DFT results

amorphous gallium zinc oxide with an atomic Ga:Zn ratio of 1:2, Ga atom (bonded to 4 O; 3.92 Å from the defect) at an O vacancy holding one H (charge -1; as H on metal; the missing O was bonded to 4 Zn; nearest metals Zn at 1.8 Å, Zn at 1.8 Å, Zn at 2.0 Å, Zn at 2.2 Å and Ga at 3.1 Å)
functional: r²SCAN
remark: not checked against measurements; a learned potential made the glass; it may ionize in a larger cell; metals trap two of the electrons, and in HSE06 such forms are almost never as stable as charge +1; without the cell's charged background, about 0.2 eV higher per unit of positive charge; with the core hole its sign may differ
initial-state Ga 1s binding energy relative to the average for gallium in the defect-free film: -0.67 eV
initial-state ΔBE(Ga 1s) vs. the same atom without the defect: -0.07 eV

Ga2O3 (amorphous), pristine structure from quench run 5
functional: LAK ΔSCF on r2SCAN geometries
remark: such values missed their lab check; a learned potential made the glass
shift in the mean binding-energy separation (O 1s minus Ga 2p) with respect to crystalline β-Ga2O3: -0.05 eV

amorphous indium zinc oxide with an atomic In:Zn ratio of 1:2, Zn atom (neighbours O at 1.94, 1.99 and 2.01 Å; H at 1.68 Å; nearest metal Zn at 2.94 Å; 1.68 Å from the defect) at an O vacancy holding two H (charge +2; as one H on metal and a hydroxyl; the missing O was bonded to 2 In and 2 Zn; nearest metals Zn at 1.9 Å, In at 2.4 Å, Zn at 2.7 Å, In at 2.7 Å and Zn at 3.1 Å)
functional: r²SCAN
remark: not checked against measurements; a learned potential made the glass; without the cell's charged background, about 0.2 eV higher per unit of positive charge; with the core hole its sign may differ
initial-state Zn 1s binding energy relative to the average for zinc in the defect-free film: 0.72 eV
initial-state ΔBE(Zn 1s) vs. the same atom without the defect: 0.61 eV

clean (100) surface of MgO, O atom (bonded to C; O-C 1.15 Å) of intact adsorbed Mo(CO)6, at a coverage of 0.71/nm²
functional: r2SCAN ΔSCF on r2SCAN+rVV10 geometries
remark: not checked against measurements; a bond of the surface opens
shift in O 1s binding energy from O bonded to C in gaseous hexacarbonylmolybdenum: -2.47 eV
initial-state part of the O 1s shift (relative to O bonded to C in gaseous hexacarbonylmolybdenum): -1.58 eV
final-state (screening) part of the O 1s shift (relative to O bonded to C in gaseous hexacarbonylmolybdenum): -0.89 eV